Simulation summary

Calculations on an isolated N adatom on single-layer MoTe₂ with r²SCAN+rVV10 (remark: the adatom is metastable, as it's lower once it enters or rearranges the surface) yield an adatom–Mo bond length (shortest) at the most stable site of 2.09 Å, an adatom z coordinate at its ground-state site, with the clean surface's topmost atom at z = 0 of -1.79 Å, a Bader charge in the ground-state adsorption site of -1.12 e and an absolute Hirshfeld spin moment of the adatom at its most stable site of 0.57 μ_B.

Calculations on one Ne atom in Ta₂O₅ with an amorphous structure (at one cell's bottleneck, in a ring of 5 Ta and 5 O atoms, centred 1.5 Å from the nearest atom of the undisturbed glass, closest contact Ne to O 2.29 Å) with r²SCAN+rVV10 (remark: not checked against measurements; a learned potential made the glass; the top is approximate, as no saddle converged) yield an energy barrier for permeation from the gas phase to the highest saddle point on the most favourable path through the glass of 1.17 eV, a diffusion activation energy ED (maximum along the most favourable pathway through the glass, measured from the most stable site) of 1.25 eV and a zero-point energy correction to the permeation barrier of 0.04 eV.

Calculations on an anatase cell of 12 TiO₂ units with 4 Zn and 8 Ta occupying Ti positions (most stable configuration found, cell and ions fully relaxed, P1̄ symmetry, ideal anatase axes (a ≤ b)) with r²SCAN+rVV10 (remark: this method missed its lab check) yield a soft-mode wavenumber along a of 239 1/cm, a soft-mode frequency (E ∥ b) of 181 1/cm, a frequency of the c-polarised soft phonon of 158 1/cm, a fraction of the a-axis ionic permittivity due to the soft mode of 0.12, a relative contribution of the soft mode to the lattice dielectric constant along b of 0.11 and a fraction of the c-axis ionic permittivity due to the soft mode of 0.16.

With HSE06+D3(BJ)//r²SCAN+rVV10, we obtain for W_6 cluster on monolayer WS₂ (most stable configuration found, no reaction with the surface) (remark: the same calculation in r2SCAN+rVV10 missed its lab check; the intact adatom is only metastable) an average adatom–adatom binding energy per atom of the cluster, isolated-adatom reference (positive = attractive) of 3.37 eV.

Calculations on aqueous [ReO3(C6H5O2)(H2O)] (distorted octahedral, singlet, ligand bound by 1 phenolic O and 1 phenolic OH, protonated at coordinated phenolic O; ligand, in any protonation state: catecholate) with B3LYP-D4/C-PCM with no outer waters yield a largest harmonic wavenumber of 3813 1/cm.

Calculations on one additional O atom incorporated in an amorphous Ni₅₀Zr₅₀ matrix (one cell, ground-state site, nearest neighbors Zr at 2.25, 2.32, 2.33, 2.33, 2.33 and 2.35 Å) with DFT (r2SCAN) (remark: a most stable site has a host atom moved to another place, and a lower one may have been missed; a learned potential made the glass) yield an O vibrational frequency (frozen host, lowest of three modes) of 326 1/cm, a second-highest of the three vibrational frequencies of O in the frozen host of 346 1/cm and a highest of the three local vibrational mode (LVM) frequencies of O in the frozen host of 379 1/cm.

With RPBE//r²SCAN+rVV10, we obtain for the etch step Br2(g) → Br (on 1 In and 1 Zn) + Br (on 1 O) (Br2 breaking its Br-Br bond) on bare a-InGaZnO₄ (1.16 nm² supercell) (remark: not checked against measurements; one patch of a glass that a learned potential made) a pre-reaction adsorption energy (negative = favorable) of -0.52 eV.

With PBEsol on rescaled r²SCAN geometries, we obtain for one additional N atom incorporated in an amorphous W₆₄B₂₀N₁₆ matrix (highest transition state along the easiest infinite diffusion path in a single cell, W neighbor distances 1.98/2.00/2.12 Å, no ZPVE) (remark: not checked against measurements; a cell of the glass isn't fully settled; the settled glass's own saddles weren't calculated, which makes the barrier unsure; a most stable site has a host atom moved to another place, and a lower one may have been missed; exchange with the host's own atoms wasn't searched, and may be easier; for H in metallic glasses such barriers are mostly above the measured ones; a learned potential made the glass) an activation energy for diffusion of 2.22 eV.

Calculations on a freestanding 3.07 nm (111) film of Al₃Sc (space group Pm3̄m) (slab of 13 atomic layers, ordered F adlayer (3.5 atoms/nm²) on the top surface) with DFT (r2SCAN) (remark: not checked against measurements) yield a fluorine adsorption energy ΔE_ads per adatom (referenced to ½ F₂, negative if favorable, without zero-point correction) of -4.62 eV.

Calculations on Cr incorporated on the Ti sublattice (Cr_Ti) in anatase TiO₂ (space group I4₁/amd) (q = 0, S = 1, near-C2v point group) with r²SCAN on HSE06 geometries yield an integrated spin density summed over all Cr sites of 1.94 electrons, an integrated spin density summed over all O sites of -0.04 electrons and an integrated spin density summed over all Ti sites of 0.09 electrons.

With DFT (r2SCAN), we obtain for Ti in an interstitial position (Tiᵢ) in GaAs (total spin moment of 2 μB in the +2 charge state and 3 μB in the +1 charge state) a mass-weighted displacement ΔQ between charge states +2 and +1 of 1.69 amu^½ Å and a largest atom displacement on changing charge state, +2/+1 of 0.10 Å.

With r²SCAN+rVV10, we obtain for the removal of one surface atom as CCl4(g) on diamond(111), with one H on each top C atom, after replacing 9.1 H per nm² by Cl (0.88 nm² cell) (remark: not checked against measurements; an upper bound; its electronic state is in doubt) an energy cost of removal at the easiest site found, with any ligands abstracted from the surface of 6.58 eV.

With optB88-vdW//rev-vdW-DF2, we obtain for the dissociation of adsorbed BH₃ into BH₂* and H* on Rh(211) bearing 1.7 hexafluoroacetylacetonate per nm² (1.78 nm² cell, hfac: hexafluoroacetylacetonate) (remark: the same calculation in rev-vdW-DF2 missed its lab check on clean surfaces' barriers; the layer has a lower arrangement that the search missed; the search may have missed a lower arrangement of the layer; the clean surface's cell may differ in width) a difference in gas-referenced transition-state energy between the covered and clean surfaces (covered − clean) of 0.07 eV.

Calculations on the removal of one surface atom as NH3(g) on amorphous Si₂N₂O functionalized with 1.7 NH₂, 3.4 OH and 3.4 NH nm⁻², plus 3.4 adsorbed HCl nm⁻² (surface unit cell of 1.18 nm²) with r²SCAN+rVV10 (remark: not checked against measurements; a rebuilt layer, which a real surface needn't reach; an upper bound; one patch of a glass that a learned potential made; the starting surface has a lower form) yield an energy cost of removal at the easiest site found, with any ligands abstracted from the surface of 1.29 eV.

With hybrid DFT (HSE06), we obtain for the N–Ti complex (Nᵢ–Ti_Hf) in m-HfO₂ (spin state with total moment 0 μB for defect charge -1 and 1 μB for defect charge -2, metastable form of the defect at charge -2) (remark: one charge is never the lowest (negative U); one vibration describes it poorly; such barriers missed their lab check, and real ones can be far lower) a classical thermal barrier for electron capture from the 1D configuration-coordinate model, starting charge state -1 of 0.11 eV and a non-radiative electron-capture barrier by Marcus theory, starting from charge state -1 of 0.05 eV.

Calculations on TS2 for the aqueous HO₂⁻ oxidation of the Si-Ge bond in the Si(GeH₃)(OH)₂-GeH₃ cluster model of SiGe (no further explicit waters, etchant at 1 mol/L, multistep oxidation; at this point: Ge-O forms, Si-Ge breaks, O-O breaks and H transfer) with B3LYP-D4/C-PCM yield a Si–Ge(leaving group) distance of 2.533 Å and an imag. freq. (abs. value) of 446 1/cm.

Calculations on an In atom (bonded to 5 O and 1 H; to 6 O without the defect; 2.17 Å from the defect) at interstitial H (charge -1; as H on metal; nearest metals In at 1.8 Å, In at 2.2 Å, Zn at 2.8 Å, In at 3.2 Å and Ga at 3.4 Å) in a-In–Ga–Zn–O with cation ratio In:Ga:Zn = 3:2:1 with HSE06 on r²SCAN geometries (remark: such values missed their lab check, which had only other elements; a learned potential made the glass; usually not the lowest form at this charge) yield a ¹¹⁵In quadrupolar coupling constant C_Q of -291 MHz.

Calculations on a Ga dangling bond (backed by two As and one O) with Ge in place of the Ga near the interface of Al2O3 on Ga-terminated GaAs(001) (0.7 Å into the GaAs from interface 1, its upper cation-terminated (001) face against Al₂O₃) with DFT (r2SCAN) (remark: one site in one model; not checked against measurements) yield a passivation reaction energy (negative if exothermic) exchanging atoms with Ge and α-Ga (Fermi level at mid-gap of GaAs) of 0.52 eV.

With PBEsol ΔSCF on r²SCAN+rVV10 geometries, we obtain for a C atom (in C6H18N3Ti; bonded to 3 H and N; one of 6 alike) of the adsorbed product of the step Ti(NMe2)4 → Ti(NMe2)3* + NMe2* on bare Co(0001) slab (1.19 nm⁻² coverage) (remark: not checked against measurements; the product may have lower forms; the hole is probably overscreened in this small cell; a charge-transfer final state, so the main line may lie higher) a core-level C 1s binding-energy shift (relative to C bonded to 3 H and N in gaseous Ti(NMe2)4, a mean over 8 such atoms, after adding the adsorbate-free surface's work function) of 0.27 eV.

Calculations on a •C≡Si3 center with Cl added close to the interface of Al₂O₃ with (0001)-oriented 4H-SiC (depth 1.0 Å in the 4H-SiC, Al₂O₃ on C-face (0001̄), interface 2) with HISS (remark: one site in one model; a metastable level in HSE06; a lower structure may be missing; includes a wider rearrangement of the stack; the carrier is trapped on other atoms nearby; the same calculation in HSE06 missed its lab check) yield an ε(0/-1) − E_VBM, 4H-SiC of 1.86 eV.

With binary-encounter-Bethe (BEB) theory on G0W0 levels//ωB97X-D3(BJ), we obtain for gaseous PbH3 (name: lead trihydride) (remark: this method missed its lab check; too low, as an outer core shell is left out) a maximum total electron ionization cross section σ_max of 6.16 Å².

Calculations on gaseous TaH2(NH2)Cp2 with ωB97X-D3(BJ) yield a μ_tot of 2.02 D.

Calculations on gaseous GeMe3 (name: trimethylgermanium) with binary-encounter-Bethe (BEB) theory on G0W0 levels//ωB97X-D3(BJ) (remark: not checked against measurements) yield an electron-impact total ionization cross section (TICS) at 50 eV of 13.6 Å², an electron-impact total ionization cross section (TICS) at 70 eV of 13.9 Å², an electron-impact total ionization cross section (TICS) at 100 eV of 13.2 Å², an electron-impact total ionization cross section (TICS) at 200 eV of 10.0 Å², an electron-impact total ionization cross section (TICS) at 500 eV of 5.68 Å² and an electron-impact total ionization cross section (TICS) at 1000 eV of 3.39 Å².

Calculations on WC (space group P6̄m2) (structure type WC, equal biaxial tensile strain parallel to (0001), stress-free along the normal) with DFT (r2SCAN) yield a strain energy at 0.8% biaxial strain of 3.7 meV/atom, a strain energy at 2% biaxial strain of 22.6 meV/atom, a strain energy at 4% biaxial strain of 86.4 meV/atom, a strain energy at 6% biaxial strain of 185.1 meV/atom, a strain energy at 8% biaxial strain of 313.2 meV/atom and a strain energy at 10% biaxial strain of 465.7 meV/atom.